Calculated properties

| Formula | Symmetry | Functional | Result |
|---|---|---|---|
| Ba2 Ce1 Li2 Se5 | #12 | HSE06 | calculated least direct gap 1.94 eV; calculated band gap with spin-orbit coupling 1.61 eV; calculated least direct gap with spin-orbit coupling 1.77 eV |
| Cr1 I1 Se1 | #63 | HSE06 | calculated least direct gap 1.00 eV |